[DFT-r2SCAN] TaNbAs2 in Imm2, Zr substituting for Nb, 20% Zr: calculated gap between filled and empty levels = 0.000 eV
[HSE06@PBE] ilmenite-type TaLiO₃ (112̄0), t_film = 10.5 Å: ionization potential = 8.25 eV
[PBEsol+D3(BJ)] HInO₂ (100) in No. 31, t_film = 9.9 Å: ionization potential = 6.55 eV
[DFT-r2SCAN] Mo₃TaN₄ (101̄0) in No. 164, t_film = 9.9 Å: surface energy = 2.21 J/m²
[PBE+D3(BJ)] ordered Bi₂Se₀.₅S₀.₅ in No. 164: lattice constant a = 4.136 Å, lattice constant c = 23.77 Å
[DFT-PBE] ScSbTe₃, Pb substituting for Sc in a sheet, 1 of 4 replaced (remark: doubtful: it includes the strain energy of another functional's geometry): substitution energy = 2.66 eV
[PBEsol+D3] AlB₂N₃ (100) in No. 119, t_film = 5.4 Å (remark: doubtful: it includes the strain energy of another functional's geometry): surface energy = 1.78 J/m²
[LAK] Al₃Cu₂ in No. 166: density of states within about 0.4 eV of the Fermi level = 0.288 states/eV per atom
[DFT-PBE] WGeSi in No. 107: density of states within about 0.2 eV of the Fermi level = 0.177 states/eV per atom, mean Fermi velocity = 4.772 10⁵ m/s
[revPBE] Si2GeC in P-4m2: density of states within about 0.4 eV of the Fermi level = 0.173 states/eV per atom
[PBE0@PBE] ordered In₀.₅Ga₀.₅Se in No. 160, atomically thin sheet, 2-layer slab: calculated smallest direct gap = 2.352 eV
[DFT-r2SCAN] HgCd₅S₆ in No. 8: lattice constant a = 7.216 Å, lattice constant b = 12.50 Å, lattice constant c = 7.216 Å, density = 5.168 g/cm³, mean distance to the nearest neighbour = 2.548 Å, β of the conventional cell = 109.5 °